Q: What does HSE06 + Boltzmann transport with a constant mean free path give for B2 AuZn (Pm3̄m) (crystal structure from r2SCAN) (remark: not checked against measurements; the lattice has imaginary phonons at 295 K in one or more functionals)?
A: The Δρ_⊥/ρ_0 (orbital, averaged over three axes, Bλ = 100 T·nm) is 0.39 %, the Δρ_⊥/ρ_0 (orbital, averaged over three axes, Bλ = 1000 T·nm) is 15 %, the longitudinal orbital MR (three-axis average, field × mean free path = 100 T nm) is 0.14 % and the longitudinal orbital MR (three-axis average, field × mean free path = 1000 T nm) is 5.9 %.

Task: estimate the harmonic transition-state theory on rev-vdW-DF2 result for MoNCl₂* → MoCl₂* + N* on the Mo/N-terminated β-Mo₂N(001) surface (remark: this method missed its lab check on barriers; the saddle has no imaginary mode on a rigid slab; an earlier saddle may be higher).
Answer: log10 of the forward rate coefficient in s⁻¹ at 200 °C 0.2, log10 of the forward rate coefficient in s⁻¹ at 300 °C 2.5, log10 of the forward rate coefficient in s⁻¹ at 400 °C 4.1 and lg(k_rev/s⁻¹) at 300 °C, site-normalised, unit coverages 1.3

Task: estimate the RPBE//r2SCAN+rVV10 result for the reaction 1/2 F2(g) → F(surface) on F adsorbed on clean Al(110), coverage 6.7 nm⁻² (A = 0.90 nm² per surface cell) (remark: r2SCAN+rVV10 missed its lab check; a rebuilt layer, which a real surface needn't reach).
Answer: average ΔE of reaction over the coverage range from zero to the present coverage -4.25 eV and mean energy change of the reaction on going from 4.4 nm⁻² to this coverage -4.21 eV

Q: What does ωB97M-V without VV10//ωB97X-D3(BJ) give for gaseous c-C4H2F4 (name: 3,3,4,4-tetrafluorocyclobutene)?
A: The permanent electric dipole moment is 3.44 D and the mean static electronic polarizability ⟨α⟩ is 7.18 Å3.

Task: estimate the transition-state theory on RPBE result for an Ni adatom on Ni(110) (remark: the same calculation in r2SCAN+rVV10 missed its lab check on barriers).
Answer: hopping rate per path in the second easiest direction at 25 °C 9.7e-10 s⁻¹, hopping rate per path in the second easiest direction at 100 °C 2e-05 s⁻¹, hopping rate per path in the second easiest direction at 250 °C 1.6 s⁻¹ and hopping rate per path in the second easiest direction at 400 °C 860 s⁻¹

Q: What does B2GP-PLYP-D3(BJ)//ωB97X-D3(BJ) give for the reaction MoSF₃(g) + e⁻ → MoSF₂(g) + F⁻(g) (remark: not checked against measurements; spin-contaminated)?
A: The thermodynamic energy threshold E_thr at 0 K is 1.43 eV.

Task: estimate the ωB97M-V//ωB97X-D3(BJ) result for gaseous SiH3O (name: siloxy radical).
Answer: AEA 3.17 eV

Task: estimate the r2SCAN+rVV10 result for a surface O atom (bonded to H and 2 Al, and to Al of the adsorbate; donating 2 H bonds to O; 0.2 Å above the adsorbate-free surface's top heavy atom) beside reacted AlMe (turned into CH4Al (with H from the slab, on O)) on hydroxylated α-Al2O3(0001), with 15.3 bridging OH per nm² (coverage 0.73 per nm²) (remark: other products may be lower).
Answer: d(O–H) 0.98 Å, minimum bond distance r_min(O–Al) 1.88 Å, maximum O–Al bond length 2.13 Å, r(O_surf–Al_ads) 1.90 Å and shortest H···acceptor distance for H-bonds donated to O 2.10 Å

Task: estimate the PBEsol + Landauer transport result for P at the symmetric tilt GB in hcp Ru with boundary plane (112̄1) and tilt axis [11̄00] (solute in place of Ru, solute density per area 4.77 nm⁻²) (remark: the same calculation in r2SCAN missed its lab check on pure metals' clean boundaries; the solute changed the boundary's structure; may not be converged).
Answer: additional specific resistance due to the solute 0.41 fΩ m², resistance–area product (RA) 0.808 fΩ m², mean electron reflectance 55.8 % and Landauer conductance per unit area 0.6911 ×10¹⁵ S/m²

Task: estimate the a mean-field microkinetic model on optB88-vdW//rev-vdW-DF2 (worse than guessing on published processes) result for thermal ALD of NiSi on Ni/Si-terminated NiSi(111) from Ni(iPr-amd)2, then SiHCl3, then H2 (doses: 10 Pa for 2 s then 100 Pa for 10 s then 100 Pa for 10 s, with 5 s purges, iPr-amd: N,N'-diisopropylacetamidinate) (remark: this model missed its lab check; growth from the precursor alone may be false; the precursor already loosens a ligand as it lands; the model has no sink for the precursor's carbon, so any that stays limits growth; no growth of NiSi, with solid C favoured; that may be false, as this functional puts deposition too far uphill; not yet steady).
Answer: net Ni atom uptake per ALD cycle at 100 °C 0.00 atoms/nm², net Si atom uptake per ALD cycle at 100 °C 0.00 atoms/nm², net Ni atom uptake per ALD cycle at 300 °C 0.017 atoms/nm² and net Si atom uptake per ALD cycle at 300 °C 0.0079 atoms/nm²

Task: estimate the DFT-PBEsol result for Mg substituting for Al at the (101)[010] symmetric tilt grain boundary in θ-CuAl₂ (segregant areal density 1.08 nm^-2) (remark: not checked against measurements; a lower structure of the clean boundary exists).
Answer: segregation energy at the most favourable site relative to the corresponding bulk CuAl₂ site, negative if bound -0.27 eV

Task: estimate the DFT-PBEsol result for Au on C's site in 4H-SiC (P63mc) (4H polytype, hexagonal (h) C site, charge +1) (remark: from a small supercell, whose images affect the defect strongly).
Answer: shortest Au–Si interatomic distance 2.25 Å, bond-stretching force constant k between Au and its nearest Si neighbor 15.3 eV/Å², d(Au–Si) for the 2nd–4th nearest Si atoms 2.28 Å and bond-stretching force constant between gold and each of its 2nd to 4th closest silicon atoms 12.1 eV/Å²

Task: estimate the LAK + defect scattering theory result for Ti on Al's site in Al3Nb (I4/mmm) (the 4d Al site, D022 structure) (remark: not checked against measurements; only the initial slope, as a whole at.% may add far less; may not be converged with the cell's size).
Answer: Δρ_0,avg/c in the dilute limit 52.3 μΩ cm per at.%

Task: estimate the TASK result for V_O with 2 added H near the a-HfO₂/a-InGaZn₄O₇ interface (1.0 Å into the a-HfO₂ from interface 1) (remark: one site in one model; one charge is only metastable; the passivant doesn't stay bonded at the defect; the defect moves or rebonds away from this site; a nearby site is lower; a lower state of another sort isn't counted; its depth differs with its charge; the same calculation in HSE06 missed its lab check).
Answer: trap energy E_T − E_V for the +4/+2 transition, with respect to the a-InGaZn₄O₇ valence band 2.44 eV

Task: estimate the DD-r2SCAN result for Y on Hf's site in monoclinic HfO2 (P21/c) (net spin 2 μB at charge +1 and 1 μB at charge 0) (remark: the same atoms are lower as another defect; the host itself traps this carrier about as well).
Answer: (+/0) charge transition level above the VBM 0.74 eV and (+/0) charge transition level below the CBM 5.84 eV

Q: What does scalar-relativistic r2SCAN give for the N–Cs pair (neutral atoms, isolated) (lowest state found, V(r)/(Z_1Z_2e²/4πε_0r)) (remark: not checked against measurements)?
A: The screening function Φ(R = 1.1 Å) is 0.00832, the screening function Φ(R = 1.2 Å) is 0.00542, the screening function Φ(R = 1.3 Å) is 0.00344, the screening function Φ(R = 1.4 Å) is 0.00213, the screening function Φ(R = 1.5 Å) is 0.00127 and the screening function Φ(R = 1.6 Å) is 0.000731.